With r2SCAN+rVV10, we obtain for AsH$_{3}$ adsorbed on chlorinated m-HfO$_{2}$($\bar{1}$11) (2.3 nm⁻² terminal Cl, 6.9 nm⁻² bridging Cl) (coverage 0.76 per nm², intact) a closest nonbonded contact between adsorbate As and surface Cl of 3.64 Å and a largest As-H bond length change upon adsorption of -0.002 Å.